DFT results

| Crystal | System | Theory | Remark | Result |
|---|---|---|---|---|
| V_O with added N near the a-HfO₂/a-InGaZn₄O₇ interface | 2.7 Å into the amorphous InGaZn4O7 from interface 1 | HSE | one site in one model; not checked against measurements | N binding energy at fixed charge state q = +1 (free-atom reference, positive = bound) 3.49 eV; N binding energy at fixed charge state q = 0 (free-atom reference, positive = bound) 4.16 eV |
| V_O with added N near the a-Al₂O₃/a-InGa₃Zn₂O₈ interface | 0.7 Å into the amorphous Al2O3 from interface 1 | HISS | one site in one model; a lower structure may be missing; not checked against measurements | energy required to remove the N atom to a free atom, with the Fermi level at the CBM of amorphous InGa₃Zn₂O₈ 5.58 eV |
| V_O with added N near the a-SiO₂/a-InGaZnO₄ interface | 1.3 Å into the amorphous InGaZnO4 from interface 1 | HISS | one site in one model; a lower structure may be missing; includes a wider rearrangement of the stack; not checked against measurements | N binding energy at fixed charge state q = +2 (free-atom reference, positive = bound) 1.24 eV |
| an O vacancy with added N near the interface of amorphous Al2O3 on amorphous InGaZnO4 | 5.1 Å into the amorphous Al2O3 from interface 2 | HSE | one site in one model; includes a wider rearrangement of the stack; a lower structure may be missing; an unsure charge correction; not checked against measurements | dissociation energy for release of a free N atom, E_F = E_VBM of a-InGaZnO₄ 5.15 eV; binding energy of N relative to a free N atom (positive if bound), Fermi level at midgap of amorphous InGaZnO₄ 2.53 eV |